Computed values

rev-vdW-DF2 predicts that BH3 adsorbed on Mo(110) precovered with 2.3 (Cp) per nm² (1.75 nm² cell) has a shortest bond from adsorbate B to surface Mo of 2.31 Å, a shortest bond from adsorbate H to surface Mo of 1.99 Å and a longest B-H bond length within the adsorbate of 1.29 Å.